amorphous InGaZnO4, O atom (bonded to 1 In and 2 Ga; to 2 In and 1 Ga without the defect; 2.94 Å from the defect) at interstitial H (charge -1; as a hydroxyl; nearest metals Ga at 2.5 Å, Ga at 2.7 Å, In at 2.7 Å, Zn at 2.7 Å and Ga at 2.8 Å); LAK on r²SCAN geometries (remark: such values missed their lab check; a learned potential made the glass; it may ionize in a larger cell; metals trap two of the electrons, and in HSE06 such forms are almost never as stable as charge +1; includes a lasting rearrangement of the glass); C_Q(¹⁷O) 4.28 MHz